Computed values

Fe3Si4 in C2/m | SevenNet-l3i5 (machine-learned potential) | volume 12.5 Å³/atom
La8GeSe7 in I4/mmm, no. 139, P dopant on a Se site (site 2 of 2), 1 in 14 | r2SCAN+rVV10 | substitution energy 0.60 eV
Ru4RhNi3 in Imm2 | DFT-r2SCAN | volume 12.5 Å³/atom
W7Mo5 in C2/m, no. 12 | DFT-r2SCAN | shortest distance between two atoms 2.735 Å
Ti4IrCo(110) slab in P4/mmm, no. 123, 8.5 Å film | DFT-r2SCAN | net moment 0.23 μB/atom
HfTaSe2Te2 in Cm, no. 8, 2D sheet, 1 layer | r2SCAN+D3(BJ) | energy of formation -0.81 eV/atom
CaNbO3 in R3c, no. 161 | DFT-r2SCAN | energy of formation -3.04 eV/atom
Mg2PtPd in Cmmm, no. 65, neutral vacancy on the Mg sublattice, 32-atom cell | DFT-r2SCAN | mean outward shift of the defect site's first shell of neighbours -0.041 Å | largest shift of a host atom 0.101 Å
Cu2HgSiSTe3 in Cm, no. 8 | DFT-HSE06 | calculated widest gap near the Fermi level 0.896 eV | calculated gap between filled and empty levels 0.896 eV
rock-salt strontium polonide, Te dopant on a Po site, 1 in 16 | DFT-r2SCAN | lattice constant a 6.848 Å | mean distance from the doped site to its 6 nearest neighbours 3.391 Å | change in volume per atom -0.425 %
ordered SnAs0.8P0.2 in I4/mmm, no. 139 | DFT-HSE06 (remark: doubtful) | density of states within about 0.2 eV of the Fermi level 0.362 states/eV per atom
Pb2Sn3HgTe6 in P-1, no. 2, neutral vacancy on the Sn sublattice (site 1 of 2), 36-atom cell, from the pure elements | DFT-HSE06 (remark: doubtful: it includes the strain energy of another functional's geometry) | defect formation energy 0.59 eV